Crystal; Symmetry; Case; Method; Remark; Result
In3GaPSb3; Pm; -; PET-MAD-S 1.6 (machine-learned potential); -; "shear modulus (VRH average) 24.57 GPa; Young's modulus (Voigt–Reuss–Hill average) 62.96 GPa; νH 0.281; HV (empirical estimate) 3.710 GPa; longitudinal sound velocity vl (polycrystalline) 3.848 km/s; aggregate shear-wave velocity VS 2.122 km/s"
F₆IrNaRb; P312; -; SevenNet-0 (machine-learned potential); -; "shear modulus (VRH average) 7.83 GPa; Young's modulus (Voigt–Reuss–Hill average) 20.90 GPa; second-order elastic constant C11 34.98 GPa; second-order elastic constant C12 19.98 GPa; second-order elastic constant C13 14.73 GPa; second-order elastic constant C33 25.35 GPa"
Ag₂CoSc₃; P4/mmm; -; PET-OMat-S (machine-learned potential); -; "shear modulus (VRH average) 32.91 GPa; Young's modulus (Voigt–Reuss–Hill average) 87.78 GPa; second-order elastic constant C11 126.1 GPa; second-order elastic constant C12 61.73 GPa; second-order elastic constant C13 76.91 GPa; second-order elastic constant C33 108.6 GPa"
Au₂Mo; Cmcm; -; EAM (force field); -; "shear modulus (VRH average) 29.13 GPa; Young's modulus (Voigt–Reuss–Hill average) 82.15 GPa; νH 0.410; longitudinal sound velocity vl (polycrystalline) 3.498 km/s; aggregate shear-wave velocity VS 1.365 km/s; Debye temperature ΘD from the average sound velocity 178.0 K"
MgPd₄Sn₂Sr; R3̄m; -; SevenNet-l3i5 (machine-learned potential); -; "shear modulus (VRH average) 19.59 GPa; Young's modulus (Voigt–Reuss–Hill average) 53.94 GPa; second-order elastic constant C11 131.3 GPa; second-order elastic constant C12 87.84 GPa; second-order elastic constant C13 51.58 GPa; second-order elastic constant C33 72.08 GPa"
GeHfIrMn; F4̄3m; -; MACE-MPA-0+D3(BJ) (machine-learned potential); -; "shear modulus (VRH average) 31.43 GPa; Young's modulus (Voigt–Reuss–Hill average) 89.43 GPa; second-order elastic constant C11 200.7 GPa; second-order elastic constant C12 188.6 GPa; second-order elastic constant C44 78.13 GPa; νH 0.423"
In3AlAs2Sb2; Amm2; -; PET-OMat-S (machine-learned potential); -; "shear modulus (VRH average) 23.48 GPa; Young's modulus (Voigt–Reuss–Hill average) 59.96 GPa; νH 0.277; HV (empirical estimate) 3.546 GPa; longitudinal sound velocity vl (polycrystalline) 3.870 km/s; aggregate shear-wave velocity VS 2.150 km/s"
Al₅As₄Bi₃Ga₂; R3m; -; DFT (PBEsol); -; "shear modulus (VRH average) 28.08 GPa; Young's modulus (Voigt–Reuss–Hill average) 71.99 GPa; second-order elastic constant C11 96.28 GPa; second-order elastic constant C12 37.35 GPa; second-order elastic constant C13 30.10 GPa; second-order elastic constant C33 107.9 GPa"
Co₃Si₅Ta; Imm2; -; MACE-MPA-0 (machine-learned potential); -; "shear modulus (VRH average) 62.98 GPa; Young's modulus (Voigt–Reuss–Hill average) 168.7 GPa; νH 0.339; longitudinal sound velocity vl (polycrystalline) 6.248 km/s; aggregate shear-wave velocity VS 3.082 km/s; Debye temperature ΘD from the average sound velocity 428.8 K"
rocksaline MgN₂W; -; -; MACE-MPA-0 (machine-learned potential); -; "shear modulus (VRH average) 86.10 GPa; Young's modulus (Voigt–Reuss–Hill average) 218.8 GPa; second-order elastic constant C11 344.9 GPa; second-order elastic constant C12 136.9 GPa; second-order elastic constant C13 60.13 GPa; second-order elastic constant C33 260.4 GPa"
Cu2SrCaMg2Si2N6; C2; -; MACE-MPA-0+D3(BJ) (machine-learned potential); -; "shear modulus (VRH average) 70.19 GPa; Young's modulus (Voigt–Reuss–Hill average) 176.5 GPa; νH 0.257; longitudinal sound velocity vl (polycrystalline) 7.004 km/s; aggregate shear-wave velocity VS 4.004 km/s; Debye temperature ΘD from the average sound velocity 578.3 K"
LaPbZr₂; Cmcm; -; MACE-MPA-0 (machine-learned potential); -; "shear modulus (VRH average) 21.95 GPa; Young's modulus (Voigt–Reuss–Hill average) 58.93 GPa; νH 0.342; longitudinal sound velocity vl (polycrystalline) 3.440 km/s; aggregate shear-wave velocity VS 1.685 km/s; Debye temperature ΘD from the average sound velocity 184.7 K"
HfKTe₂; R3m; -; PET-OMat-S (machine-learned potential); -; "shear modulus (VRH average) 18.11 GPa; Young's modulus (Voigt–Reuss–Hill average) 45.89 GPa; second-order elastic constant C11 54.82 GPa; second-order elastic constant C12 17.53 GPa; second-order elastic constant C13 23.31 GPa; second-order elastic constant C33 58.08 GPa"
STl₂; P3̄m1; -; DFT (LDA); doubtful: it relaxed to a cell whose proportions differ from the given one's by over 8%; "shear modulus (VRH average) 12.99 GPa; Young's modulus (Voigt–Reuss–Hill average) 33.71 GPa; second-order elastic constant C11 50.87 GPa; second-order elastic constant C12 11.87 GPa; second-order elastic constant C13 23.91 GPa; second-order elastic constant C33 31.03 GPa"
Na₃Se₄Ta; I4̄2m; -; MACE-MPA-0 (machine-learned potential); -; "shear modulus (VRH average) 5.15 GPa; Young's modulus (Voigt–Reuss–Hill average) 14.34 GPa; second-order elastic constant C11 28.83 GPa; second-order elastic constant C12 19.79 GPa; second-order elastic constant C13 19.44 GPa; second-order elastic constant C33 25.54 GPa"
Ti3TaNb2GeSi2; Imm2; -; PET-OMAD-S (machine-learned potential); -; "shear modulus (VRH average) 77.30 GPa; Young's modulus (Voigt–Reuss–Hill average) 200.3 GPa; highest phonon frequency at q = 0 for the cell used in the calculation 411.0 cm⁻¹; E − E(Amm2 ordering) 0.280 meV atom⁻¹; νH 0.296; longitudinal sound velocity vl (polycrystalline) 5.961 km/s"
CsMoSeO6; P312; -; MACE-MPA-0 (machine-learned potential); -; "shear modulus (VRH average) 14.73 GPa; Young's modulus (Voigt–Reuss–Hill average) 39.15 GPa; second-order elastic constant C11 101.0 GPa; second-order elastic constant C12 49.01 GPa; second-order elastic constant C13 13.17 GPa; second-order elastic constant C33 41.09 GPa"
MgS₃Ti; C2/c; -; MACE-MPA-0 (machine-learned potential); -; "shear modulus (VRH average) 17.43 GPa; Young's modulus (Voigt–Reuss–Hill average) 46.41 GPa; νH 0.332; longitudinal sound velocity vl (polycrystalline) 5.214 km/s; aggregate shear-wave velocity VS 2.618 km/s; Debye temperature ΘD from the average sound velocity 312.0 K"
InMg₂O₆Sb; R3; -; DFT (PBEsol); -; "shear modulus (VRH average) 81.13 GPa; Young's modulus (Voigt–Reuss–Hill average) 208.0 GPa; second-order elastic constant C11 280.1 GPa; second-order elastic constant C12 117.5 GPa; second-order elastic constant C13 97.14 GPa"
Ga₇P₅Sb₂; R3m; -; SevenNet-l3i5 (machine-learned potential); -; "shear modulus (VRH average) 31.62 GPa; Young's modulus (Voigt–Reuss–Hill average) 81.20 GPa; second-order elastic constant C11 110.0 GPa; second-order elastic constant C12 42.96 GPa; second-order elastic constant C13 36.62 GPa; second-order elastic constant C33 111.5 GPa"
Ga₂In₆N; Fm3̄m; in the Sc₆Ga₂N lattice; MACE-MPA-0 (machine-learned potential); -; "shear modulus (VRH average) 5.11 GPa; Young's modulus (Voigt–Reuss–Hill average) 15.11 GPa; second-order elastic constant C11 115.7 GPa; second-order elastic constant C12 115.3 GPa; second-order elastic constant C44 16.09 GPa; νH 0.478"
FeSc₆Se₂; P6̄2m; -; SevenNet-0 (machine-learned potential); -; "shear modulus (VRH average) 25.69 GPa; Young's modulus (Voigt–Reuss–Hill average) 69.15 GPa; second-order elastic constant C11 96.42 GPa; second-order elastic constant C12 58.20 GPa; second-order elastic constant C13 58.42 GPa; second-order elastic constant C33 138.5 GPa"
Cs2CaMg2Te4; C2/m; -; PET-OMat-S (machine-learned potential); -; "shear modulus (VRH average) 10.13 GPa; Young's modulus (Voigt–Reuss–Hill average) 25.43 GPa; νH 0.255; longitudinal sound velocity vl (polycrystalline) 2.750 km/s; aggregate shear-wave velocity VS 1.578 km/s; Debye temperature ΘD from the average sound velocity 153.6 K"
Al₅Ir₆Zn; Cmmm; -; PET-MAD-S 1.6 (machine-learned potential); -; "shear modulus (VRH average) 128.2 GPa; Young's modulus (Voigt–Reuss–Hill average) 321.3 GPa; νH 0.253; longitudinal sound velocity vl (polycrystalline) 5.275 km/s; aggregate shear-wave velocity VS 3.033 km/s; Debye temperature ΘD from the average sound velocity 421.8 K"